First-principles data

Task: estimate the DFT (LDA) result for MnRu₂PtNi₄ in P4/mmm, no. 123 (remark: without LO-TO splitting).
Answer: highest optical phonon frequency at Γ 262 cm⁻¹

Q: What does DFT-PBEsol give for HgCdSTe in R3m (remark: without LO-TO splitting)?
A: The highest optical phonon frequency at Γ is 269 cm⁻¹.

Q: What does MACE-MPA-0 (machine-learned potential) give for Ce2Ag2O2TeS in Imma (remark: without LO-TO splitting)?
A: The highest optical phonon frequency at Γ is 418 cm⁻¹.

Task: estimate the DFT-PBEsol result for LaAu₄Ge₃ in P4/mmm, no. 123 (remark: without LO-TO splitting).
Answer: highest optical phonon frequency at Γ 243 cm⁻¹

Task: estimate the PET-OMAD-S (machine-learned potential) result for Hg₂Zn₅S₇ in R3m, no. 160 (remark: without LO-TO splitting).
Answer: highest optical phonon frequency at Γ 336 cm⁻¹

Q: What does DFT-PBEsol give for Ag3TeSe3Br in R3m (remark: without LO-TO splitting)?
A: The highest optical phonon frequency at Γ is 227 cm⁻¹.

Task: estimate the DFT (r2SCAN) result for TiFe₂Sn in P4/mmm, no. 123 (remark: without LO-TO splitting).
Answer: highest optical phonon frequency at Γ 305 cm⁻¹

Q: What does vdW-DF-cx give for TeAsBr in P2₁/m, no. 11 (remark: without LO-TO splitting)?
A: The highest optical phonon frequency at Γ is 228 cm⁻¹.

Task: estimate the PET-OMat-S (machine-learned potential) result for LaPdCuLi in R3m (remark: without LO-TO splitting).
Answer: highest optical phonon frequency at Γ 409 cm⁻¹

Task: estimate the rVV10 result for C₉H₇N₃OTe in P1̄, no. 2 (remark: without LO-TO splitting).
Answer: highest optical phonon frequency at Γ 3260 cm⁻¹

Task: estimate the DFT (r2SCAN) result for LiFe₃C in Pm3̄m, no. 221 (remark: doubtful; without LO-TO splitting).
Answer: highest optical phonon frequency at Γ 730 cm⁻¹

Q: What does DFT-PBEsol give for SrGe3Te4 in Pm (remark: without LO-TO splitting)?
A: The highest optical phonon frequency at Γ is 181 cm⁻¹.

Q: What does MACE-MPA-0+D3(BJ) (machine-learned potential) give for ScBr₂I in C2/m, no. 12 (remark: without LO-TO splitting)?
A: The highest optical phonon frequency at Γ is 284 cm⁻¹.

Q: What does DFT-PBEsol give for Sc3Hf2TaCo6 in Cmmm (remark: without LO-TO splitting)?
A: The highest optical phonon frequency at Γ is 261 cm⁻¹.

Task: estimate the PET-OMat-S (machine-learned potential) result for Sc₅P₄S in I4/mmm, no. 139 (remark: without LO-TO splitting).
Answer: highest optical phonon frequency at Γ 319 cm⁻¹

Q: What does MACE-MPA-0 (machine-learned potential) give for Sr2MgGa3 in Cm (remark: without LO-TO splitting)?
A: The highest optical phonon frequency at Γ is 226 cm⁻¹.

Task: estimate the PET-OMat-S (machine-learned potential) result for Ni₂Au in P3̄m1, no. 164 (remark: without LO-TO splitting).
Answer: highest optical phonon frequency at Γ 254 cm⁻¹

Task: estimate the rVV10 result for C₈H₆BrN₃O₂ in P1̄, no. 2 (remark: without LO-TO splitting).
Answer: highest optical phonon frequency at Γ 3105 cm⁻¹

Task: estimate the HSE06+D3(BJ) result for C₁₃H₉NSe in P2₁2₁2₁, no. 19 (under 1 GPa) (remark: without LO-TO splitting).
Answer: highest optical phonon frequency at Γ 3252 cm⁻¹

Task: estimate the MACE-MPA-0 (machine-learned potential) result for BeCu₂SiTe₄ in I4̄2m, no. 121 (remark: without LO-TO splitting).
Answer: highest optical phonon frequency at Γ 442 cm⁻¹

Q: What does PET-MAD-S 1.6 (machine-learned potential) give for Hf3Pd2Pb3 in P-62m (remark: without LO-TO splitting)?
A: The highest optical phonon frequency at Γ is 146 cm⁻¹.

Task: estimate the SG4 result for CaZnSb₂ in I4/mmm, no. 139 (remark: without LO-TO splitting).
Answer: highest optical phonon frequency at Γ 192 cm⁻¹

Q: What does MACE-MPA-0 (machine-learned potential) give for TaIr₆Ni₂ in C2/m, no. 12 (remark: without LO-TO splitting)?
A: The highest optical phonon frequency at Γ is 184 cm⁻¹.

Task: estimate the DFT-PBEsol result for TaW₄Cr₄ in I4/mmm, no. 139 (remark: without LO-TO splitting).
Answer: highest optical phonon frequency at Γ 328 cm⁻¹